α-cristobalite SiO2(101) terminated by 4.9 non-geminal single silanol groups per nm², reaction O-Hf(NEtMe)3* + MeNH2 → O-Hf(NHMe)(NEtMe)2* + HNEtMe (co-reactant's ligand exchange; following O-H* + Hf(NEtMe)4 → O-Hf(NEtMe)3* + HNEtMe; the grafted Hf is bonded to one O and one OH of the surface), 1.63 nm² surface cell by r2SCAN+rVV10 → TS distance between the H and N atoms that become bonded 1.31 Å, TS distance between the Hf and N atoms that become bonded 2.29 Å, TS bond length of the N–H bond that is cleaved 1.28 Å, TS bond length of the Hf–N bond that is cleaved 2.25 Å, lower-bound estimate of the transition structure's imaginary frequency 1165 cm⁻¹